Calculations on Cu3Au-type CrPt₃ (at the r2SCAN geometry) with RPA yield an E_coh of 5.42 eV/atom.
With r2SCAN, we obtain for sodium nitrite (#44) an E_coh of 3.82 eV/atom.
Calculations on cubic zirconia (#225) with r2SCAN yield an E_coh of 7.48 eV/atom. Experimentally, ZrO2 (P21/c) has a cohesive energy of 7.59 eV per atom (atomization enthalpy at 298 K, from measured heats, thermochemical cycle).
With r2SCAN, we obtain for Cs₂MgSe₈Sn₃ (#19) an E_coh of 3.26 eV/atom.